Q: What does rev-vdW-DF2 give for free-standing 2H-MoSe₂ monolayer with an adsorbed B atom (remark: the same atoms are lower as another defect; not checked against measurements)?
A: The formation energy when neutral (from α-B) is 3.61 eV.

Task: estimate the optB86b-vdW on r2SCAN geometries result for Re diffusion via vacancies in NNb (No. 187) (on the Nb sublattice, in a pair with one Nb vacancy) (remark: the same calculation in r2SCAN missed its lab check).
Answer: activation energy of diffusion at a fixed vacancy concentration 2.98 eV

Q: What does r2SCAN ΔSCF on r2SCAN+rVV10 geometries give for an O atom (in OH; bonded to H, and to 3 Ag of the surface) of the adsorbed product of the step H2O → OH* + H* (H2O dissociates at a bond to H) on pristine Ag(111) (adsorbed at a surface density of 0.87 × 10¹⁴ per cm²) (remark: not checked against measurements; the product may have lower forms)?
A: The core-level O 1s binding-energy shift (relative to O bonded to 2 H in gaseous H2O, after adding the adsorbate-free surface's work function) is -5.30 eV, the initial-state part of the O 1s shift (relative to O bonded to 2 H in gaseous H2O, after adding the adsorbate-free surface's work function) is -0.23 eV and the final-state (screening) part of the O 1s shift (relative to O bonded to 2 H in gaseous H2O, after adding the adsorbate-free surface's work function) is -5.07 eV.

Task: estimate the DFT-r2SCAN result for B₄Ta₃ (No. 71) (remark: not checked against measurements).
Answer: share of the projected density of states at the Fermi level (Ta s orbitals) 1 %, share of the projected density of states at the Fermi level (Ta p orbitals) 1 %, share of the projected density of states at the Fermi level (Ta d orbitals) 81 %, share of the projected density of states at the Fermi level (B s orbitals) 1 % and share of the projected density of states at the Fermi level (B p orbitals) 17 %

Q: What does DFT-r2SCAN give for Nb at the Rh Σ11 (113) symmetric tilt GB with [11̄0] tilt axis (fcc) (Rh substitutional site, 2.3 Å off the boundary plane, 1 solute/0.84 nm²) (remark: this method missed its lab check)?
A: The segregation energy from a substitutional site in bulk Rh (negative if bound) is 0.00 eV.

Q: What does HSE06 ΔSCF on r2SCAN+rVV10 geometries give for a Cl atom (bonded to Si, and to Hf of the surface) of intact adsorbed SiMe3Cl on fluorinated monoclinic HfO2(001), with 7.6 bridging F per nm² (coverage 0.95 per nm²) (remark: its lab check passed, but had no case like this; one of several forms of this termination; the surface is metastable, as it has a lower form; at best metastable, as a reacted form is lower)?
A: The core-level Cl 2p3/2 binding energy (from the vacuum level of the adsorbate-free surface, calibrated to one measured line) is 205.65 eV.

Task: estimate the r2SCAN on r2SCAN+rVV10 geometries result for a surface O atom (bonded to H and Ti, and to Ti of the adsorbate; 0.4 Å above the adsorbate-free surface's top heavy atom) beside the adsorbed product of the step O-Ti(OMe)3* + H2O → O-Ti(OH)(OMe)2* + MeOH (earlier: Ti(OMe)4 monomer binds at O-H and loses OMe as MeOH) on (001)-oriented anatase TiO₂ after surface hydroxylation (4.7 × 10¹⁴ terminal OH groups/cm²) (adsorbed at a surface density of 0.78 × 10¹⁴ per cm²) (remark: the real surface's full reconstruction is left out; the product may have lower forms).
Answer: Bader charge of O (ground state) -1.26 e and Bader charge of O (with the core hole, counting its charge) -0.78 e

Task: estimate the DFT-PBEsol result for the band of the bend of OH bonded to two Al (mixed with the rock of CH3 bonded to Si; the lower in wavenumber of 2 such; 6 modes per cell) at the reacting site before the step O-SiMe3* + TiCl4 → O-TiCl3* + SiMe3Cl (earlier: SiMe3(NMe2) binds at O-H and loses NMe2 as HNMe2) on hydroxylated α-Al2O3(0001), with 15.3 bridging OH per nm² (1.4 nm² cell) (remark: not checked against measurements; rough, from few k-points).
Answer: infrared intensity (per cell, summed over both in-plane directions) 1400 km/mol